Calculations on the (101) facet of YScAs in P4/nmm (7.2 Å thick film) with HISS (remark: doubtful: it includes the strain energy of another functional's geometry) yield a surface energy of 1.59 J/m².

With HSE06, we obtain for the (001) facet of Zr2TiRh3 in Immm (7.3 Å thick film) (remark: doubtful: it includes the strain energy of another functional's geometry) a surface energy of 1.67 J/m².

With PBEsol, we obtain for the (110) facet of VFeGa in I4mm (6.0 Å thick film) a surface energy of 2.02 J/m².

With LDA, we obtain for the (11-20) facet of NaScS2 in R-3m (7.4 Å thick film) (remark: doubtful: it includes the strain energy of another functional's geometry) a surface energy of 0.88 J/m².

With HSE06, we obtain for the (001) surface of Ni4ZnO5 in Immm (14.6 Å film) (remark: not the ground state; doubtful: it includes the strain energy of another functional's geometry) a surface energy of 1.92 J/m².

Calculations on the (001) facet of RuIr in Pmma (14.1 Å thick film) with HSE06 (remark: doubtful: it includes the strain energy of another functional's geometry) yield a surface energy of 3.07 J/m².

Calculations on the (001) surface of MoRh2 in Pnma (12.3 Å film) with PET-OMat-S (machine-learned potential) yield a surface energy of 2.70 J/m².

Calculations on the (010) facet of dinickel silicide (Ni2Si) in Pmmn (9.4 Å thick film) with rev-vdW-DF2 (remark: doubtful: it includes the strain energy of another functional's geometry) yield a surface energy of 2.15 J/m².